First-principles data

* WSe2, sheet: DFT-LDA E_vac − E_VBM 5.35 eV